Computed values

trigonal Ti3TaGa2N2 in P3m1, trigonal, manganese substituting for titanium (MnTi) (site 2 of 3), 1 in 12 / r²SCAN / substitution energy E_sub: 1.9 eV
monoclinic Cu2CdSnS2Se2 in C2, monoclinic, arsenic substituting for selenium (AsSe), 1 in 8 / HSE / substitution energy E_sub: 1.6 eV
hexagonal TiMoS2Te2 in P-6m2, hexagonal, tungsten substituting for molybdenum (WMo), 1 in 4 / rev-vdW-DF2 / average DOS within approximately ±0.4 eV of the Fermi level: 0.633 states/eV per atom / degree of spin polarisation around E_F: 8.63 % / net spin magnetisation per cell: 0.839 Bohr magnetons / maximum spin magnetic moment on a single atom: 0.175 Bohr magnetons
beta-Li3TaO4 in C2/c, P substituting for O (site 4 of 4), 1 in 16 / HSE (remark: doubtful: it includes the strain energy of another functional's geometry) / substitution energy E_sub: 7.5 eV
monoclinic In5Ga2Sn4 in C2/m, monoclinic, neutral vacancy on the gallium sublattice (VGa), 33-atom cell, from the pure elements / GGA-PBEsol / formation energy: 0.1 eV
tetragonal VPd2Ag in P4/mmm, tetragonal / MACE-MPA-0 (machine-learned potential) / wavenumber of the lowest-lying optical phonon at the Brillouin zone centre (negative if imaginary): 79.81 cm⁻¹
tetragonal AgIn4 in I4/mmm, tetragonal / r2SCAN+D4 (remark: doubtful) / average DOS within approximately ±0.2 eV of the Fermi level: 0.359 states/eV per atom
monoclinic CsLiPbSe2 in C2/m, monoclinic, (001) face, 9.8 Å film / HSE / electron affinity (EA): 2.0 eV
B2 TiRu in Pm-3m, Zn substituting for Ru, 1 in 16 / r2SCAN+SOC / average DOS within approximately ±0.4 eV of the Fermi level: 0.303 states/eV per atom
monoclinic AsSBr in P2_1/m, monoclinic, 2D form, 2 layers / r2SCAN+D3(BJ)-ATM / cleavage energy E_cl: 0.2 J m-2
rhombohedral In3Al2Sb5 in R3m, rhombohedral, (11-20) face, 6.8 Å film / WC / calculated band gap: 0.2 eV
NaLi2AcP2 in P-3m1, neutral H interstitial, 54-atom cell, from the pure elements / HSE (remark: doubtful: it includes the strain energy of another functional's geometry) / formation energy: 1.2 eV
tetragonal FrNaH2 in P4/nmm, tetragonal, (100) face, 18.0 Å film / GGA-PBEsol / calculated lowest direct bandgap: 2.431 eV
monoclinic In2Ga2BAs5 in Cm, monoclinic, (010) face, 4.0 Å film / r²SCAN / ionization energy: 5.4 eV
cubic YCu6O8 in Fm-3m, cubic, boron substituting for oxygen (BO), 1 in 32 / SevenNet-l3i5 (machine-learned potential) / substitution energy E_sub: -1.3 eV
tetragonal Fe3Ni in I4/mmm, tetragonal, gold substituting for nickel (AuNi), 1 in 9 / r²SCAN / unit-cell edge length a: 3.484 Å / lattice parameter c: 7.835 Å / mean dopant–neighbour distance over the 12 closest atoms: 2.634 Å / relative change in mean atomic volume: 1.848 %